Calculated properties

Compound	Symmetry	System	Functional	Remark	Surface energy [J m-2]
Sr-La-Ga compound SrLaGa2	No. 11	(010) slab, thickness t = 4.3 Å	HSE06	doubtful: it includes the strain energy of another functional's geometry	0.80
Li2Nb2Se3S	No. 156	(11-20) slab, thickness t = 5.2 Å	r2SCAN+D3(BJ)-ATM	-	1.27
La3Cu4P4O2	No. 139	(101) slab, thickness t = 3.9 Å	r2SCAN	-	1.00
KMnF3 (potassium manganese fluoride)	No. 11	(100) slab, thickness t = 8.8 Å	r2SCAN	not the ground state; doubtful: it includes the strain energy of another functional's geometry	0.55
NbCuTe2 (niobium copper telluride)	No. 11	(001) slab, thickness t = 6.9 Å	HSE06	doubtful: it includes the strain energy of another functional's geometry	0.44
Ti-Pd-Ni-Ga compound TiPdNiGa	No. 216	(110) slab, thickness t = 4.2 Å	PBEsol	-	1.70
Sc2InS (scandium indium sulfide)	No. 160	(11-20) slab, thickness t = 8.8 Å	HSE06	doubtful: it includes the strain energy of another functional's geometry	1.14
Hf2PtNiSi2 (hafnium platinum nickel silicide)	No. 160	(11-20) slab, thickness t = 10.4 Å	HSE06	doubtful: it includes the strain energy of another functional's geometry	2.35
SrCF	C2/m	(010) surface, 8.1 Å film	HSE06	-	0.63
TaB2 (tantalum boride)	No. 141	(110) slab, thickness t = 11.2 Å	PBEsol	-	2.12
Ta-Nb-Mo-Mn compound TaNbMoMn	No. 99	(110) slab, thickness t = 11.0 Å	PET-OMat-S (machine-learned potential)	-	2.50
lithium azide (LiN3)	C2/m	(010) surface, 9.9 Å film	PBEsol+D3(BJ)	doubtful: it includes the strain energy of another functional's geometry	0.45